## Cu2ZnAlSe4 in I-42m
r²SCAN results
barycentre of the filled part of the Se 4p band referenced to the Fermi energy: -3.22 eV

## Sn2AgLi2 in I41/amd
r²SCAN results
enthalpy of formation: -0.33 eV per atom

## Ni8AlSi2 in Immm
r²SCAN results
DOS at the Fermi level: 0.46 per eV per atom

## K2CaZnAs2 in Ibam
r2SCAN+rVV10 results
calculated bandgap: 1.36 eV

## NaTl2SbCl6 in P21/c
r²SCAN results
non-SOC r2SCAN band gap: 3.44 eV

## TiMn2CoO6 in R3
r2SCAN+U results
band gap pressure coefficient: -7.4 meV/GPa
calculated derivative of the band gap with respect to ln V: 1.38 eV
calculated rate of change of the minimum vertical gap with the natural logarithm of volume: 1.83 eV
logarithmic derivative of the magnetic moment with respect to volume: 0.22
bulk modulus: 185 GPa

## Rh4La2GeP3 in P-4m2
r²SCAN results
logarithmic derivative of the magnetic moment with respect to volume: 8.03
bulk modulus: 151 GPa

## NaPuSiS4 in P-1
r²SCAN results
cohesive energy (E_coh): 4.44 eV per atom
D_calc: 4.26 g/cc
spin-orbit-corrected formation energy per atom: -1.451 eV per atom

## TaYSi in I4/mmm
r²SCAN results
avg. Bader charge (Y): 1.52 e
avg. Bader charge (Ta): 0.38 e
avg. Bader charge (Si): -1.90 e

## CdBiAgF6 in P-6
r2SCAN shifted to the HSE06 gap with spin–orbit coupling results
zero-frequency electronic refractive index: 1.80
ε_∞: 3.23
optical constant n at 589 nm: 1.83
Δn (long-wavelength limit): 0.022
optical anisotropy Δn (589 nm): 0.022
Abbe number: 38

## Ag2Hf3Mg2 in Cmmm
r²SCAN results
Hf 5d projected DOS at the Fermi level (states/eV per Hf atom): 1.05
Ag 4d projected DOS at the Fermi level (states/eV per Ag atom): 0.039

## hcp Tc
r²SCAN results
elastic tensor component C11: 507 GPa
elastic tensor component C12: 254 GPa
elastic tensor component C13: 193 GPa
elastic tensor component C33: 575 GPa
elastic tensor component C44: 113 GPa